Within r²SCAN, the 193Ir Mössbauer spectrum of Sr2RhIrIn4 in Amm2 is found to have an Ir Mössbauer isomer shift with respect to iridium metal of 0.21 mm/s. Within r²SCAN, 193Ir Mössbauer spectroscopy of K2Cu2IrO6 in R-3m, rhombohedral is found to have an Ir Mössbauer isomer shift with respect to iridium metal of 0.85 mm/s. Within r²SCAN, the 193Ir Mössbauer spectrum of NbIrZn2 in Pmmn is found to have an Ir Mössbauer isomer shift with respect to iridium metal of 1.40 mm/s. Within r²SCAN, 193Ir Mössbauer spectroscopy of SrNi2Ir3 in P6/mmm, hexagonal is found to have an Ir Mössbauer isomer shift with respect to iridium metal of 1.46 mm/s. Within r²SCAN, the 193Ir Mössbauer spectrum of LiIrIn2 in Fm-3m is found to have an Ir Mössbauer isomer shift with respect to iridium metal of -0.27 mm/s and a quadrupole splitting ΔE_Q of Ir of 0.00 mm/s. Within r²SCAN, the 193Ir Mössbauer spectrum of Rh2IrSn4 in C2/m is found to have an Ir Mössbauer isomer shift with respect to iridium metal of -0.26 mm/s. 193Ir Mössbauer spectroscopy of SrIrAl5 in P4/mmm, tetragonal was studied in r²SCAN, where its Ir Mössbauer isomer shift with respect to iridium metal equals 0.71 mm/s. Within r²SCAN, 193Ir Mössbauer spectroscopy of TiCoIr2 in P4/mmm, tetragonal is found to have an Ir Mössbauer isomer shift with respect to iridium metal of 1.09 mm/s. 193Ir Mössbauer spectroscopy of IrZn2Si in P63/mmc, hexagonal was studied in r²SCAN, where its Ir Mössbauer isomer shift with respect to iridium metal equals 0.56 mm/s. 193Ir Mössbauer spectroscopy of La2Ir2Zn3 in C2/m, monoclinic was studied in r²SCAN, where its Ir Mössbauer isomer shift with respect to iridium metal equals 1.06 mm/s. Within r²SCAN, 193Ir Mössbauer spectroscopy of UPuFeIr in F-43m, cubic is found to have an Ir Mössbauer isomer shift with respect to iridium metal of 1.59 mm/s and a quadrupole splitting ΔE_Q of Ir of 0.00 mm/s. The 193Ir Mössbauer spectrum of Sc3IrC4 in C2/m was studied in r²SCAN, where its Ir Mössbauer isomer shift with respect to iridium metal equals 0.30 mm/s.